DFT results

ScMgAl in Imma | HISS | bulk modulus B0: 69 GPa
IrN2 in P21/c, -0.75% uniaxial strain along [100] | GAM | average volume per atom: 9.4 Å^3/atom
Ag2InBS4 in I-4 | DFT-PBEsol | θD^el: 249.3 K
alpha-TeO2 in P4_12_12, -3% (110) biaxial strain | r2SCAN+D3(BJ) | total energy per atom referenced to zero strain: 13.33 meV/atom | mean in-plane normal stress in the tension-positive convention: -5.440 GPa
LaInF6 in Fm-3m, +2% biaxial strain in (001), no Poisson relaxation | DFT-HSE06 (remark: without LO-TO splitting) | highest phonon wavenumber at q = 0 (without LO–TO splitting): 554 cm^-1
AlSbSiSe in P3m1 | r2SCAN+D4 | theoretical min. direct gap: 1.534 eV
Ba4Te3O in Pm-3m | HSE12 | theoretical min. direct gap: 2.162 eV | reciprocal of the direction-averaged inverse hole effective mass: 1.226 m_e
Ag2HgSnS3Se in Cm | GW (G0W0@HSE06) | theoretical min. direct gap: 0.920 eV